CdHg2ZnS4 (R3m) was studied in PBEsol+D3(BJ), where its cell volume per atom equals 23.2 Å3/atom. Within PET-MAD-S 1.6 (machine-learned potential), TaPt2 (Immm) is found to have an E_f of -0.79 eV atom⁻¹. Y3Sc2GaN6 (Cmmm) was studied in r2SCAN meta-GGA (remark: without LO-TO splitting), where its highest phonon wavenumber at q = 0 (without LO–TO splitting) equals 571 cm⁻¹. ZrTi2Ag3Zn3In3 (Cmm2) was studied in r2SCAN meta-GGA, where its polycrystalline longitudinal elastic wave velocity vl equals 4.374 km/s, its transverse sound velocity vt of the polycrystalline aggregate equals 2.248 km/s and its θD^el equals 286.9 K. T′-La2CuO4 (I4/mmm) was studied in PBEsol+DMFT, where its largest paramagnetic-state d-shell local moment at long times equals 0.154 μB, its largest instantaneous d-shell magnetic moment equals 0.729 μB and its quasiparticle mass enhancement equals 1.463. Within HSE06 hybrid DFT, CaCu2Se2 (C2/m) is found to have a cell volume per atom of 19.9 Å3/atom. Within r2SCAN meta-GGA, SnGe2SiSe8 (P-4) is found to have a θD^el of 181.0 K. InAl2P3 (Immm) was studied in rev-vdW-DF2, where its DOS within ~0.2 eV of EF equals 0.447 states/eV per atom.